DFT results

[MACE-MPA-0 (machine-learned potential)] BaSr3Bi2O [Immm]: E_form = -1.4 eV atom⁻¹
[DFT (r2SCAN)] In5N2PAs2 [R3m]: E_form = -0.1 eV atom⁻¹
[DFT (PBEsol)] NaKPdH2 [I4mm]: E_form = -0.2 eV atom⁻¹
[MACE-MPA-0 (machine-learned potential)] Sr2CN2BrI [Cm]: E_form = -1.4 eV atom⁻¹
[DFT (PBEsol)] Be2Cd2S3Se [P3m1]: E_form = -0.7 eV atom⁻¹
[DFT (r2SCAN)] Co2Al3RuCu2 [I4mm]: E_form = -0.2 eV atom⁻¹
[PET-OMat-S (machine-learned potential)] ZrTiZn10 [C2/m]: E_form = -0.2 eV atom⁻¹
[DFT (LDA)] PtCu2 [Fm-3m]: E_form = 0.4 eV atom⁻¹
[DFT (PBEsol)] Ga3PAsSb [C222]: E_form = -0.2 eV atom⁻¹
[DFT (r2SCAN)] BaCaPt2O6 [Amm2]: E_form = -1.7 eV atom⁻¹
[hybrid DFT (HSE06)] NbCoPdSi2 [I-4m2] (remark: doubtful): E_form = -0.5 eV atom⁻¹
[PET-OMat-S (machine-learned potential)] TiNb2 [Cmmm]: E_form = 0.0 eV atom⁻¹
[SOGGA] AgRhS2 [R3m]: E_form = -0.3 eV atom⁻¹
[RPA@r2SCAN] half-Heusler HfIrAs [F-43m]: E_form = -0.9 eV atom⁻¹
[DFT (LDA)] Bi3AlTe6 [R3m] (remark: doubtful: it includes the strain energy of another functional's geometry): E_form = -0.2 eV atom⁻¹
[RPA@r2SCAN] MgTiCuPt [F-43m]: E_form = -0.5 eV atom⁻¹
[DFT (PBEsol)] BaPdO3 [Pm-3m]: E_form = -1.4 eV atom⁻¹
[r2SCAN+SOC] Hf2Zr2CN3 [P3m1]: E_form = -1.6 eV atom⁻¹
[SevenNet-l3i5 (machine-learned potential)] Mg3Zn3HfO8 [C2/m]: E_form = -2.2 eV atom⁻¹
[PET-OMat-S (machine-learned potential)] Hf3VC4 [Pmmm]: E_form = -0.8 eV atom⁻¹
[PET-OMat-S (machine-learned potential)] LuNi4Ge [F-43m]: E_form = -0.4 eV atom⁻¹
[PET-OMAD-S+D3(BJ) (machine-learned potential)] Al4P3As [R3m]: E_form = -0.5 eV atom⁻¹
[SOGGA] NaCdP [F-43m]: E_form = -0.2 eV atom⁻¹
[DFT (PBEsol)] Zr4PdAg [P4/mmm]: E_form = -0.3 eV atom⁻¹